Calculated properties

Measurements on SrTa2O6 (orthorhombic, Pnma) find a band gap of 4.4 eV. strontium metatantalate (SrTa₂O₆) in P4/mmm, #123 was studied in HSE06, where its calculated max. energy gap near E_F equals 3.564 eV and its calculated energy gap between occupied and unoccupied states equals 3.564 eV.
When ZnSiP2 (I-42d) is measured, the band gap is 2.05 eV (chalcopyrite, single crystal, 298 K, approximate value). Within LDA, chalcopyrite ZnSiP2 in I-42d is found to have a calculated max. energy gap near E_F of 1.254 eV and a calculated energy gap between occupied and unoccupied states of 1.254 eV.
Within PBE0, a Ta_{Zr} center in zirconium germanate (ZrGeO₄) in C2/c, #15 (sublattice concentration 1/4) is found to have a calculated max. energy gap near E_F of 3.677 eV, a calculated energy gap between occupied and unoccupied states of 2.570 eV, a cell spin magnetic moment of 1 μB and a largest local magnetic moment (spin contribution) of 0.769 μB.
Within PBEsol, platinum pernitride (PtN₂) in Pa3̄, #205 is found to have a calculated max. energy gap near E_F of 1.556 eV and a calculated energy gap between occupied and unoccupied states of 1.556 eV.